DFT results

When the 72 Ga atoms in Ga$_{2}$O$_{3}$ in the amorphous state (sample 6, generated by quenching, no defect introduced) is calculated with LAK on r2SCAN geometries (remark: such values missed their lab check; a learned potential made the glass), the avg. ⁷¹Ga QCC magnitude (C_Q, all sites) is 17.0 MHz, the mean absolute ⁷¹Ga quadrupolar coupling constant C_Q over the 37 sites coordinated by 4 O atoms is 16.9 MHz, the mean absolute ⁷¹Ga quadrupolar coupling constant C_Q over the 31 sites coordinated by 5 O atoms is 17.6 MHz and the mean absolute ⁷¹Ga quadrupolar coupling constant C_Q over the 4 sites coordinated by 6 O atoms is 13.0 MHz.
We ran HSE06 on r2SCAN geometries on Ti on Si's site at the Si core of the 30° Shockley partial in carborundum (F$\bar{4}$3m, no. 216) (Burgers vector 1/6⟨112⟩, line along ⟨110⟩, glide plane (111), core structure: glide set, with its core atoms paired along the line, one defect per 12.3 Å of line) (remark: not checked against measurements) and found that its thermodynamically stable defect charge state at the core, midgap Fermi level is 0.00 e, its equilibrium charge state q in the bulk for E$_{F}$ = E$_{VBM}$ + E$_{g}$/2 is 0.00 e and its Fermi level above the bulk VBM at which the defect at the core changes between charge states +2 and 0 is 0.86 eV.
When the gas-phase dissociative ionization e⁻ + Co(CO)2(NO)(py) → Co(CO)(NO)(py) + CO⁺ + 2 e⁻ (py: pyridine) is calculated with B2GP-PLYP-D3(BJ)//ωB97X-D3(BJ) (remark: not checked against measurements), the thermodynamic threshold energy at 0 K is 15.87 eV.
We ran r2SCAN on HSE06 geometries on O on As's site next to interstitial H in zinc-blende GaAs (F-43m) (charge +1, spin 1/2, about Cs symmetry, nucleus: Ga with 4 As at 2.45 to 2.46 Å, 3.95 Å from the atom with the most spin) (remark: this charge is never the stable one; the isotropic part lacks core polarization; in a test radical the isotropic part was over 25% off the all-electron value) and found that its isotropic hf interaction constant a of ⁶⁹Ga is 89.0 MHz and its Ga-69 dipolar hyperfine constant A$_{dip}$ (A∥ = A$_{iso}$ + 2A_dip) is 6.02 MHz.
We ran DFT-PBEsol on polar orthorhombic (Pca21) ZrO2 with Ga on 6.25% of the cation sites and compensating vacancies on 1.56% of the O sites ((111) film at +2% biaxial strain, one quasi-random Zr30Ga2O63 cell, uniform polarization reversal with oxygen crossing the cation planes, through Pbcm) (remark: not checked against measurements) and found that its polarization switching barrier is 151.8 meV per formula unit, its end-point energy difference of the switching path (final minus initial) at fixed dopant arrangement is 13.0 meV per formula unit and its half the switched polarization along c is 78.6 μC/cm².
We ran DFT-r2SCAN on an In atom (with a share of the trapped electrons; neighbours O at 2.06, 2.08, 2.29, 2.29 and 2.55 Å; nearest metal In at 2.83 Å; 2.67 Å from the defect) at interstitial H (charge -1; as a hydroxyl; nearest metals Ga at 2.5 Å, In at 2.6 Å, In at 2.7 Å, Ga at 2.8 Å and In at 3.5 Å) in amorphous In-Ga-O with In:Ga = 2:1 (remark: not checked against measurements; a learned potential made the glass; it may ionize in a larger cell; metals trap two of the electrons, and in HSE06 such forms are almost never as stable as charge +1; without the cell's charged background, about 0.2 eV higher per unit of positive charge; with the core hole its sign may differ) and found that its initial-state In 1s core-level binding energy shift relative to the In average in the defect-free film is 0.17 eV and its In 1s binding energy shift without final-state effects, relative to the same atom in the absence of the defect is 0.61 eV.
We ran r2SCAN with semicore states on an O atom (bonded to 3 In and 1 Zn at 2.06 to 2.25 Å) in amorphous In-Zn-O with In:Zn = 2:1 (sample 8, generated by quenching, no defect introduced) (remark: such values missed their lab check; a learned potential made the glass) and found that its ¹⁷O quadrupolar coupling constant C_Q is 1.59 MHz.
We ran DFT-PBEsol on F diffusion along the coincidence interface of Rh(111) with bcc Ta(110) (surface cell ratio 6:5, misorientation 19.5°, Ta strain ε1 = -0.4%, ε2 = -2.4%) (remark: the same calculation in r2SCAN missed its lab check; an idealized interface; the defect probably lies lower away from the interface) and found that its activation energy for diffusion along [$\bar{1}$01] (including any defect formation energy) is 0.51 eV.
When a Ga atom (bonded to 4 O; 3.48 Å from the defect) at an O vacancy holding two H (charge 0; as two H on metals; the missing O was bonded to 2 Ga and 1 Zn; nearest metals Ga at 1.7 Å, Ga at 2.0 Å, Zn at 2.4 Å, Zn at 3.0 Å and Zn at 3.3 Å) in amorphous Ga-Zn-O with Ga:Zn = 1:1 is calculated with HSE06 on r2SCAN geometries (remark: such values missed their lab check; a learned potential made the glass), the ⁷¹Ga QCC (C_Q) is 17.0 MHz.
When a substitutional antimony dopant next to nitrogen in an interstitial position in diamond cubic elemental silicon (Fd$\bar{3}$m, no. 227) (lowest-energy configuration for each charge state) is calculated with DFT-HSE06, the Fermi level above E$_{V}$ at which the stable charge state changes between +1 and 0, for a hydrostatic volume change of -1.5% is 0.433 eV, the Fermi level above E$_{V}$ at which the stable charge state changes between +1 and 0, for a hydrostatic volume change of +1.5% is 0.400 eV, the charge transition level ε(+1/0) relative to the VBM at -2% biaxial strain in the (001) plane, most favorable defect orientation is 0.591 eV, the charge transition level ε(+1/0) relative to the VBM at +2% biaxial strain in the (001) plane, most favorable defect orientation is 0.329 eV, the ε(+1/0) − E$_{VBM}$ for the lowest-energy orientation under [110] uniaxial stress at -1% strain is 0.440 eV and the ε(+1/0) − E$_{VBM}$ for the lowest-energy orientation under [110] uniaxial stress at +1% strain is 0.361 eV.
We ran HSE06 on r2SCAN+rVV10 geometries on antipolar orthorhombic (Pbca) HfO2 with Sr on 3.12% of the cation sites and Nb on 6.25% of the cation sites (stress-free, one quasi-random Hf29Nb2SrO64 cell) (remark: not checked against measurements) and found that its calculated E$_{g}$ (counting any defect levels) is 4.58 eV.
We ran HSE06 (partly with r2SCAN force constants) + T-matrix and Boltzmann transport on a substitutional antimony impurity at the magnesium site in magnesium monoxide (Fm$\bar{3}$m, no. 225) (defect charge -1, concentration 1e20 cm⁻³, carrier-phonon scattering not included) (remark: the same calculation in r2SCAN missed its lab check on dopants that give free carriers; the defect's scattering is probably a little low) and found that its average defect scattering rate of 2 THz phonons from the force-constant difference alone is 470 ns⁻¹, its average defect scattering rate of 3 THz phonons from the force-constant difference alone is 500 ns⁻¹, its average defect scattering rate of 4 THz phonons from the force-constant difference alone is 460 ns⁻¹, its average defect scattering rate of 6 THz phonons from the force-constant difference alone is 330 ns⁻¹, its average defect scattering rate of 8 THz phonons from the force-constant difference alone is 260 ns⁻¹ and its average defect scattering rate of 12 THz phonons from the force-constant difference alone is 290 ns⁻¹.
When Cl$_{2}$ adsorbed on hydroxylated monoclinic HfO$_{2}$($\bar{1}$11), with 2.3 terminal OH, 2.3 bridging OH and 2.3 H$_{2}$O per nm² (molecularly adsorbed at 0.76 per nm²) is calculated with r2SCAN+rVV10 (remark: not checked against measurements), the adsorption energy E$_{ads}$ (negative = exothermic) is -0.79 eV.
We ran DFT-r2SCAN on a recoiling P atom in gallium monophosphide (F$\bar{4}$3m, no. 216) (single 39.1 eV recoil along [0.32 -0.48 1] in a 144-atom cell at 0 K, 4-fold Ga coordination, launched 26° from the vector to a bonded neighbour, initial line of flight passing 1.0 Å from the Ga atom 2.1 Å ahead) (remark: not checked against measurements) and found that its excess energy of the relaxed damaged cell over the undamaged cell is 5.31 eV.
We ran r2SCAN+rVV10 on the reaction Si-O + H2 → Si-H + H-O of one molecule with one Si-O bond in SiO$_{2}$ (amorphous, ordinary density, from bond switching) (breaking one 1.64 Å bond, chosen for its low saddle-point energy, between an attacked Si with 4 O ligands and a leaving O linking 2 Si at an angle of 129°) (remark: the glass is a bond-switching model) and found that its zero-point vibrational energy correction for the pre-reactive complex with respect to the separated molecule and glass is 0.07 eV, its change in zero-point energy from the isolated gas molecule and empty glass to the transition state is 0.12 eV and its ZPE correction to the reaction energy (from the gas-phase molecule and pristine glass) is 0.23 eV.
We ran DFT-HSE06 on a substitutional beryllium impurity at the gallium site next to a substitutional magnesium impurity at the gallium site in wurtzite gallium mononitride (P6$_{3}$mc, no. 186) (charge -1, spin 1/2, about C1 symmetry, nucleus: Ga with 4 N at 1.94 to 1.96 Å, 1.96 Å from the atom with the most spin) and found that its C$_{Q}$(⁶⁹Ga) is 7.22 MHz, its η$_{Q}$ is 0.78, its net unpaired spin inside the atomic Voronoi polyhedron is -0.006 electrons, its net s-electron spin within the atom's projector augmented-wave sphere is -0.006 electrons, its p-orbital spin population in the atom's PAW sphere is -0.011 electrons and its integrated d spin density inside the atomic PAW sphere is 0.009 electrons.
When the reaction Si-O + HCl → Si-Cl + H-O of one molecule with one Si-O bond in amorphous Al2SiO5 (at one 1.63 Å bond picked as typical, with the attacked Si bonded to 4 O, and the leaving O to 2 Si at an angle of 137° to the bond) is calculated with transition-state theory on r2SCAN+rVV10 (remark: not checked against measurements; a learned potential made the glass; other bonds change too; may be several orders of magnitude too high; the search is unsure in glasses with a metal; no tunnelling or back reaction), the log10 of the rate constant in s⁻¹ from the pre-reaction complex at 25 °C is -13.8.
We ran rev-vdW-DF2//r2SCAN+rVV10 on the removal of one surface atom as RhBr3(g) on Br-adsorbed Rh(100) (θ = 3.5 Br/nm², initially adsorbate-free surface) (in-plane supercell area: 1.15 nm2) (remark: not checked against measurements; an upper bound) and found that its E$_{rem}$, lowest value among the sites found, any ligands sourced from the surface is 8.51 eV.
When zirconium disilicide (Cmcm, no. 63) (C49 phase (c < a < b setting), uniaxial tension along [100], lateral stresses relaxed) is calculated with DFT-r2SCAN, the E (small strain) is 205 GPa.
We ran harmonic transition-state theory on RPBE//rev-vdW-DF2 on the surface reaction SiCl$_{2}$N(CH$_{3}$)$_{2}$_ads → N(CH$_{3}$)$_{2}$_ads + SiCl$_{2}$_ads at the Si/Ti-terminated (0001) surface of Ti$_{5}$Si$_{3}$ (remark: the program warned about an electronic state) and found that its log10 of the rate constant of the forward reaction in s⁻¹ at 200 °C is 0.4, its log10 of the rate constant of the forward reaction in s⁻¹ at 300 °C is 2.8, its log10 of the rate constant of the forward reaction in s⁻¹ at 400 °C is 4.5 and its lg(k$_{rev}$/s⁻¹) at 300 °C, site-normalised, unit coverages is 2.3.
We ran PBEsol + Kubo-Greenwood on randomly placed Cu atoms on Mo sites in molybdenum (Im$\bar{3}$m, no. 229) (3.0 defects per 100 lattice sites, static lattice, directionally averaged) and found that its residual electrical resistivity is 19.7 μΩ-cm and its ρ$_{res}$/c (c = defect concentration) is 6.6 μΩ cm per % of sites.
We ran HISS on a Si vacancy with N in place of C beside it near the interface of nitrided SiO2 on the polar faces of 4H-SiC (interface 1, nitrided SiO$_{2}$ against the Si face ((0001)) of 4H-SiC, 3.2 Å into the 4H-SiC) (remark: one site in one model; includes a wider rearrangement of the stack; a broken-symmetry spin state; the same calculation in HSE06 missed its lab check) and found that its ε(+1/0) − E$_{VBM}$, 4H-SiC is 0.52 eV.
When a substitutional nickel impurity at the tin site in rutile tin(IV) oxide (P4$_{2}$/mnm, no. 136) (charge +1, spin 1/2, about C2v symmetry, nucleus: Sn with 6 O at 2.05 to 2.11 Å, 4.13 Å from the atom with the most spin, mean of 4 alike) is calculated with r2SCAN on HSE06 geometries, the net unpaired spin inside the atomic Voronoi polyhedron is -0.001 electrons.
We ran PBEsol on HSE06 geometries on an N dangling bond (backed by two Si) (charge 0; spin moment 1 μB; 3.3 Å into the amorphous Si3N4 from the interface at the Ga face (0001) of GaN; nearest its centre are N at 0.0 Å, Si at 1.7 Å and Si at 1.7 Å) in a stack of Si$_{3}$N$_{4}$/GaN stack with interfaces on the polar GaN faces (remark: atoms' shifts narrowly missed their lab check; one small model of the interface) and found that its initial-state Si 2p BE with the defect minus that without it, for one atom 2.8 Å from the defect center is -0.01 eV, its initial-state N 1s BE with the defect minus that without it, for one atom 2.8 Å from the defect center is -0.06 eV, its initial-state N 1s BE with the defect minus that without it, for one atom 2.9 Å from the defect center is -0.01 eV, its defect-induced N 1s XPS binding energy shift in the initial-state approximation for the one atom of the lower-valued of 2 types located 3.1 Å from the center of the defect is -0.06 eV, its initial-state N 1s BE shift due to the defect for the atom with the higher of 2 distinct values 3.1 Å from its center is 0.02 eV and its initial-state N 1s BE with the defect minus that without it, for one atom 3.2 Å from the defect center is -0.24 eV.
When the oxidative addition reaction Ru(CH$_{2}$CHCH$_{2}$)$_{2}$ + N$_{2}$H$_{4}$ → Ru(CH$_{2}$CHCH$_{2}$)$_{2}$(NH$_{2}$)$_{2}$ in the gas phase is calculated with ωB97X-D3(BJ), the nitrogen–nitrogen distance for the ruptured bond in the reaction product is 2.51 Å, the Mayer index of the scissile N–N bond after cleavage, in the product is 0.06, the new Ru–N bond length in the product is 1.94 Å, the BO_Mayer(Ru–N) of the new bond in the product is 0.85 and the Hirshfeld partial charge on Ru in the reaction product is 0.49 e.
We ran PBEsol on rescaled r2SCAN geometries on oxygen in an interstitial position in zirconium(III) nitride (Fm$\bar{3}$m, no. 225) (energetically preferred site, O with 4 Zr and 4 N neighbors, referenced to O$_{2}$ gas) (remark: not checked against measurements) and found that its solution energy E$_{sol}$ excluding zero-point energy is -0.37 eV and its ZPE-corrected solution energy (ZPE from r2SCAN) is -0.30 eV.
When a substitutional gallium impurity at the aluminum site next to an aluminum vacancy defect in theta-aluminum(III) oxide (charge state -2, total spin 1/2, Al sites with CN = 4 (avg. Al–O 1.77 Å) and CN = 4 (avg. 1.77 Å), point group ≈ C1) is calculated with r2SCAN on HSE06 geometries, the spin population summed over all Al atoms is -0.01 electrons, the spin population summed over all Ga atoms is 0.00 electrons and the spin population summed over all O atoms is 1.01 electrons.
When the aqueous cleavage of the Si-O bond of Si(OSiH3)2(O⁻)-OSiH3 (a cluster model of SiO2 in an alkali) by HF (3 further explicit waters, etchant at 1 mol/L, associative path) is calculated with LC-ωPBE-D3(BJ)/SMD//B3LYP-D4 (remark: this method missed its lab check), the Δ‡G at 25 °C (greatest increase from the reactants or any preceding local minimum) is 57.1 kJ/mol and the decadic logarithm of the Eyring–Polanyi rate per bond in s⁻¹ at 25 °C with etchant at 1 mol dm⁻³ is 2.8.
We ran HSE06 on r2SCAN geometries on a Zn atom (bonded to 4 O; 3.23 Å from the defect) at an O vacancy with one H 2.7 Å away (charge -1; as H on metal; the missing O was bonded to 2 In and 1 Zn; the metals nearest to the vacant site are Zn at 1.7 Å, In at 1.7 Å, In at 2.3 Å, Zn at 3.2 Å and In at 3.3 Å) in low-density amorphous InGaZnO$_{4}$ (5.53 g/cm³) (remark: such values missed their lab check; a learned potential made the glass; metals trap two of the electrons, and in HSE06 such forms are almost never as stable as charge +1) and found that its electric quadrupole interaction constant C_Q(⁶⁷Zn) is -15.1 MHz.
When a substitutional gold dopant in cubic diamond (carbon) (charge +1, spin 1, about C3v symmetry, nucleus: C with 4 C at 1.54 to 1.57 Å, 2.95 Å from the atom with the most spin, mean of 3 alike) is calculated with r2SCAN on HSE06 geometries, the net unpaired spin inside the atomic Voronoi polyhedron is 0.018 electrons.
When a 4-atom Au cluster on TiN(111), with a full layer of F in the places of the next N is calculated with r2SCAN+rVV10 (remark: an idealized termination; this method missed its lab check; reactions weren't searched for, so a lower one may exist), the energy of the surface-bond-breaking configuration relative to the lowest-energy intact configuration is -0.19 eV.
We ran r2SCAN with HSE06 band edges on a substitutional silicon impurity at the oxygen site in bixbyite scandium sesquioxide (remark: the host's gap may be too narrow) and found that its E(0/3+) - E$_{VBM}$ is 3.66 eV and its E$_{CBM}$ - E(0/3+) is 2.03 eV.